Calculated properties

In experiments on W (Im-3m), the shear modulus is 150 GPa (approximate), the Young's modulus is 411 GPa (bcc), the C11 is 501 GPa (bcc, single crystal, 298 K) and the C12 is 206 GPa (single crystal). We ran DFT-LDA on cubic W in Im-3m and found that its density of electronic states g(E) within roughly 0.2 eV on either side of the Fermi level is 0.454 states/eV per atom, its Fermi-surface average of vF is 8.468 10⁵ m/s, its arithmetic mean of the Voigt and Reuss shear moduli is 160.5 GPa, its isotropic Young's modulus in the Voigt–Reuss–Hill (VRH) scheme is 416.1 GPa, its C11 is 575.6 GPa and its C12 is 222.5 GPa.